SnGeSi2O8 [P3]
functional: revTPSS
calculated band-gap energy: 3.72 eV